Calculated properties

According to r²SCAN, Ti8Nb2C7N (space group Cc, no. 9) (far pair) has a DOS within ~0.4 eV of EF of 0.359 states/eV per atom and an E_int of the pair (< 0 for attraction) of -0.022 eV.
According to BEEF-vdW, Ru3Co2NiCu2 (space group C222) has a DOS within ~0.4 eV of EF of 1.324 states/eV per atom, a spin polarization near the Fermi level of -20.43 % and a highest spin moment of any atom of 1.381 Bohr magnetons.
According to HSE, Te substituting for P (next to 6 Ru and 3 Ti) in TiRuP (space group P31m) (1 in 9) has a DOS within ~0.4 eV of EF of 0.357 states/eV per atom.
According to HSE, neutral Vac_Pt (next to 12 Mo) in intermetallic WMo8Pt3 (space group P2/m, no. 10) (24-atom cell) has a DOS within ~0.4 eV of EF of 0.714 states/eV per atom.